Calculated properties

Mg<sub>2</sub>SnGe<sub>3</sub>O<sub>6</sub> [No. 8] by PBEsol → onset of strong absorption (10 per μm) 2.460 eV, reflectance at 589 nm 24.11 %, refractive index at 589 nm 2.924, extinction coefficient at 589 nm 0.115, refractive index at 193 nm 1.782, extinction coefficient at 193 nm 1.223
Te<sub>3</sub>SeO<sub>8</sub> [No. 6] by rev-vdW-DF2 → onset of strong absorption (10 per μm) 3.397 eV, reflectance at 589 nm 19.20 %, refractive index at 589 nm 2.559, extinction coefficient at 589 nm 0.000, refractive index at 193 nm 1.831, extinction coefficient at 193 nm 1.713
Ra2Na3AgSi2S8 [P2] by r2SCAN → onset of strong absorption (10 per μm) 4.189 eV, reflectance at 589 nm 14.70 %, refractive index at 589 nm 2.243, extinction coefficient at 589 nm 0.000, refractive index at 193 nm 2.430, extinction coefficient at 193 nm 1.252
Be8SeO7 [P3m1] by DD-RSH-CAM → onset of strong absorption (10 per μm) 8.536 eV, reflectance at 589 nm 7.825 %, refractive index at 589 nm 1.777, extinction coefficient at 589 nm 0.000, refractive index at 193 nm 1.960, extinction coefficient at 193 nm 0.000